Calculated properties

crystal, case, functional, mean distance from Na to 4 N neighbours (for the defect's Na) [Å]
GaN, "sodium replacing gallium (Na_Ga), charge 0, Cs but nearly C3v symmetry", PBEsol at r2SCAN's lattice, 2.213